| crystal | symmetry | case | experiment | functional | remark | result |
|---|---|---|---|---|---|---|
| Cd3SSeTe | Imm2, orthorhombic | - | - | hybrid DFT (HSE06) | - | calculated VBM–CBM gap 1.4 eV |
| Ca3Zn3BiSb2H3 | R3, rhombohedral | - | - | DFT (LDA) | - | directionally averaged hole effective mass (harmonic mean) 0.157 m_0; GH 34.04 GPa; modulus of elasticity (Hill average) 84.53 GPa; ω_max(Γ) of the simulation cell 1459 cm⁻¹; alloy formation enthalpy from the P3m1 parent compounds CaZnSbH and CaZnBiH 0.788 meV atom⁻¹; Poisson's ratio (Voigt–Reuss–Hill average) 0.241 |
| V5Si | Cmmm, orthorhombic | P = 4.5 GPa | - | DFT (LDA) | - | calculated VBM–CBM gap 0.0 eV |
| Co2GaGe | Fm-3m, cubic | +4.5% (001) biaxial strain, out-of-plane dimension fixed | - | WC | - | density of electronic states g(E) within roughly 0.2 eV on either side of the Fermi level 0.451 states/eV per atom; ⟨vF⟩ 4.453 10⁵ m/s; spin polarisation of the electronic states near the Fermi level 27.93 %; largest atomic spin magnetic moment 0.684 μ_B |
| VSnO4 | I41md, tetragonal | - | - | hybrid DFT (HSE06) | doubtful: the cell and its end members may not have kept one structure | alloy formation enthalpy from the P42/mnm parent compounds SnO2 and VO2 10.27 meV atom⁻¹ |
| Mg2RhAl2In | C2/m | - | - | hybrid DFT (HSE06) | - | density of electronic states g(E) within roughly 0.4 eV on either side of the Fermi level 0.289 states/eV per atom; ω_max(Γ) of the simulation cell 417.1 cm⁻¹ |
| Cs3BrI2 | P-3m1, trigonal | - | - | hybrid DFT (HSE06) | - | calculated VBM–CBM gap 4.9 eV |
| AgNi5 | Pmmm, orthorhombic | - | - | optB88-vdW | - | density of electronic states g(E) within roughly 0.2 eV on either side of the Fermi level 1.553 states/eV per atom; spin polarisation of the electronic states near the Fermi level -76.57 %; largest atomic spin magnetic moment 0.620 μ_B |
| TiNiCuAl | F-43m, cubic | - | - | SCAN+rVV10 | - | ΔHf -0.6 eV per atom |
| MoNi2Al | P63/mmc, hexagonal | - | - | hybrid DFT (HSE06) | doubtful: it includes the strain energy of another functional's geometry | ΔHf -0.1 eV per atom |
| Fe2CuAl3 | P4/mmm | +1.5% uniaxial strain along [110], other dimensions held | - | TM | - | net spin moment 0.0 μB/atom |
| Al2NP | P3m1 | at 5 GPa | - | r2SCANh | - | calculated VBM–CBM gap 0.5 eV |
| In2PdNi | P4/mmm, tetragonal | shear strain of +4.5% between the [001] and [100] directions | - | HSEsol | without LO-TO splitting | highest-frequency Γ mode without LO–TO splitting 208 cm⁻¹ |
| RhRu | Pm-3m, cubic | - | - | DFT (r2SCAN) | - | theoretical density 11.74 g cm⁻³; mean nearest-neighbour (NN) spacing 2.656 angstrom; a 3.067 angstrom; ⟨d⟩ from the Ru site to its 8 NNs 2.656 angstrom |
| Al4NP2As | Pmm2, orthorhombic | - | - | DFT (LDA) | doubtful | electron effective mass 0.27 m_0 |
| ordered Zn0.8Hg0.2O | I4/m, tetragonal | - | - | SevenNet-0 (machine-learned potential) | - | ΔHf -1.1 eV per atom |
| LiCaCoH6 | F-43m, cubic | +2% (110) biaxial strain, out-of-plane dimension fixed | - | PBE0 | - | calculated VBM–CBM gap 5.2 eV |
| LaZnSi | I-4m2, tetragonal | - | - | DFT (PBEsol) | - | V/N 22 Å³ per atom |
| ordered Sc0.5Al0.5N | P-4m2, tetragonal | biaxially strained by -1% in the (001) plane | - | PET-OMat-S+D3(BJ) (machine-learned potential) | - | strain-induced change in total energy 1.564 meV atom⁻¹; mean biaxial stress (tension positive) -2.070 GPa |
| CaO2 | Pna21, orthorhombic | biaxially strained by -2% in the (001) plane | unstrained CaO2 (tetragonal, I4/mmm): refractive index = 1.895 (at 589 nm) | DFT (r2SCAN) | - | lowest optical phonon frequency at Γ (imaginary shown as negative) 136.9 cm⁻¹; mean high-frequency relative permittivity 3.240; isotropically averaged refractive index n(λ → ∞) 1.800 |
| KSrMg4 | F-43m, cubic | - | - | MS0 | doubtful | density of electronic states g(E) within roughly 0.2 eV on either side of the Fermi level 0.735 states/eV per atom |
| MoNb | Fd-3m, cubic | - | - | DFT (PBEsol) | - | bulk modulus B0 235 GPa |
| In6N2P2SbAs | P1, triclinic | - | - | DFT (PBEsol) | - | lowest optical phonon frequency at Γ (imaginary shown as negative) 45.69 cm⁻¹ |
| Ruddlesden-Popper Sr3Fe2O6 | I4/mmm, tetragonal | shear strain of +1.5% between the [001] and [110] directions | - | rigid-ion Morse (force field) | not the ground state; without LO-TO splitting | highest-frequency Γ mode without LO–TO splitting 644 cm⁻¹ |
| fct FePt | - | +2% [100] uniaxial strain | - | hybrid DFT (HSE06) | without LO-TO splitting | highest-frequency Γ mode without LO–TO splitting 237 cm⁻¹ |
| TiPdCuAu | I-4m2, tetragonal | - | - | DFT (LDA) | doubtful: it includes the strain energy of another functional's geometry | ΔHf -0.4 eV per atom |
| ordered In0.5Ga0.5MoO4 | P-3m1, trigonal | - | - | DFT (PBEsol) | - | GH 21.97 GPa; modulus of elasticity (Hill average) 56.40 GPa; elastic stiffness constant C11 115.4 GPa; elastic stiffness constant C12 57.09 GPa; elastic stiffness constant C13 21.36 GPa |
| CsCl-type PdLi | - | - | - | DFT (PBEsol) | without LO-TO splitting | highest-frequency Γ mode without LO–TO splitting 394 cm⁻¹ |
| hcp Ir | - | biaxially strained by +3.6% in the (11-20) plane | - | PET-OMat-S (machine-learned potential) | without LO-TO splitting | highest-frequency Γ mode without LO–TO splitting 160 cm⁻¹ |
| NaGaAs | C2/m, monoclinic | -3% (001) biaxial strain, out-of-plane dimension fixed | - | hybrid DFT (HSE06) | - | mean nearest-neighbour (NN) spacing 2.603 angstrom; minimum first-shell distance around As 2.488 angstrom; largest As–ligand distance in the first coordination shell 2.980 angstrom |
| LaC | I4/mmm, tetragonal | - | - | DFT (r2SCAN) | doubtful: the result may have an error that comes from the set-up or the analysis | bulk resistivity at room temperature 31 micro-ohm cm |
| TiCr2 | Fd-3m, cubic | +0.5% [111] uniaxial strain | - | hybrid DFT (HSE06) | - | lowest optical phonon frequency at Γ (imaginary shown as negative) 241.6 cm⁻¹ |